Simulation summary

the cobalt nickel silicide CoNi3Si8 [#166] (+1% [100] uniaxial strain) was studied in LDA, where its volume equals 13 A^3/atom.